When a free-standing (001) film of 4 cation layers cut from tetragonal (P42/nmc) Hf0.5Zr0.5O2 (indexed on a 3.6 × 3.6 × 5.2 Å cell, Hf and Zr in alternate planes, with 2 H2O taken up on each face per 26 Å² cell) is calculated with LDA on r2SCAN+rVV10 geometries (remark: not checked against measurements; it may have no barrier to the lower form; sensitive to the arrangement of H; only metastable), the magnitude of the difference between its faces' vacuum levels is 0.53 eV.

When a free-standing (100) slab of monoclinic (P21/c) ZrO2 with 6 cation layers (with 2 H2O taken up on each face per 28 Å² cell) is calculated with r2SCAN on r2SCAN+rVV10 geometries (remark: not checked against measurements; sensitive to the arrangement of H), the magnitude of the difference between its faces' vacuum levels is 0.00 eV.

When a freestanding (101)-oriented rutile TiO2 (P42/mnm) film 6 cation layers thick (2×1 cell, with 5 H2O taken up on each face per 50 Å² cell) is calculated with PBEsol on r2SCAN+rVV10 geometries (remark: not checked against measurements; some molecules are loosely bound and turn easily; sensitive to the arrangement of H), the magnitude of the difference between its faces' vacuum levels is 0.25 eV.

We ran r2SCAN on r2SCAN+rVV10 geometries on an antipolar o-HfO2 (100) film (Pbca, freestanding, 6 cation layers thick) (indexed on a 10.0 × 5.2 × 5.0 Å cell, with 3 H2O taken up on each face per 26 Å² cell) (remark: not checked against measurements; some molecules are loosely bound and turn easily; sensitive to the arrangement of H) and found that its magnitude of the difference between its faces' vacuum levels is 0.00 eV.